Compound, Symmetry, Case, Theory, Result
face-centered cubic platinum, -, "-1.5% (001) biaxial strain, out-of-plane dimension fixed", GFN1-xTB (tight binding), strain energy 8.517 meV/atom; mean in-plane stress σ∥ (positive = tensile) -6.384 GPa
Ga5AlAs6, R3, -, PBEsol, mean atomic volume 22.7 Å³ per atom